Pd3CuAl(010) surface in No. 63 by BEEF-vdW, on RPBE's structures → adsorption energy ΔE_H calculated with the BEEF-vdW functional -0.03 eV, adsorption energy ΔE_S calculated with the BEEF-vdW functional -1.54 eV, BEEF-vdW adsorption energy difference (H minus S) 1.51 eV
Zr2Ni3Si(0001) surface in No. 194 by BEEF-vdW, on RPBE's structures → adsorption energy ΔE_H calculated with the BEEF-vdW functional -0.51 eV